Simulation summary

Experiment gives Pb3(PO4)2 (C2/c) a formation enthalpy of -620.3 kcal/mol (single crystal, 298 K).
Q: What does r2SCAN give for Pb3(PO4)2 (C2/c)?
A: The energy of formation is -2.07 eV per atom.

Q: What does r2SCAN give for Cu3O2F2 (No. 14)?
A: The energy of formation is -1.19 eV per atom.

Q: What does r2SCAN give for Tm3Al4 (Cmcm)?
A: The energy of formation is -0.44 eV per atom.

Q: What does r2SCAN+rVV10 give for SbTe5 (No. 10)?
A: The energy of formation is 0.01 eV per atom.

Task: estimate the r2SCAN result for Gd3Cu2ZnSb4 (No. 122).
Answer: energy of formation -0.74 eV per atom

Q: What does r2SCAN+rVV10 give for Lu3SbSe2 (No. 164)?
A: The energy of formation is -1.60 eV per atom.

Task: estimate the r2SCAN+rVV10 result for YAlSi (No. 109) (no spin).
Answer: energy of formation -0.68 eV per atom

Task: estimate the r2SCAN result for LiIrAl2 (No. 225).
Answer: energy of formation -0.79 eV per atom

Q: What does r2SCAN give for PbLa3I3 (No. 214)?
A: The energy of formation is -1.38 eV per atom.

Task: estimate the HSEsol result for Bi2(TeO3)3 (No. 14).
Answer: energy of formation -1.07 eV per atom

Task: estimate the r2SCANh result for Ge7MoTe16 (C2).
Answer: energy of formation -0.02 eV per atom

Q: What does r2SCAN give for fresnoite (Ba2TiSi2O8)?
A: The energy of formation is -3.29 eV per atom.

Task: estimate the r2SCAN result for La2Zn5Sn (No. 63).
Answer: energy of formation -0.52 eV per atom

Task: estimate the r2SCAN result for SrNi2Ga5 (No. 71).
Answer: energy of formation -0.46 eV per atom

Task: estimate the r2SCAN result for HfFeSi (No. 62).
Answer: energy of formation -0.69 eV per atom

Task: estimate the HSE06 result for AgIn2AsSe2 (I-4m2).
Answer: energy of formation -0.47 eV per atom

Task: estimate the r2SCAN result for VMnCo4Si2 (R-3m).
Answer: energy of formation -0.49 eV per atom

Q: What does PBEsol give for Sc2TiPt3 (P4/mmm)?
A: The energy of formation is -1.06 eV per atom.

Q: What does r2SCAN+rVV10 give for Zr8N5 (P-4m2)?
A: The energy of formation is -1.58 eV per atom.

Q: What does r2SCAN give for Cu2PSe3 (No. 44)?
A: The energy of formation is -0.15 eV per atom.

Task: estimate the r2SCAN+rVV10 result for YBe3As3 (R-3).
Answer: energy of formation -0.66 eV per atom

Q: What does PBEsol give for HfPtZn (No. 62)?
A: The energy of formation is -0.77 eV per atom.

Q: What does r2SCAN give for LiTaSiO5 (C2/c)?
A: The energy of formation is -2.98 eV per atom.

Task: estimate the r2SCAN result for Hf6NiAl2 (P-62m).
Answer: energy of formation -0.37 eV per atom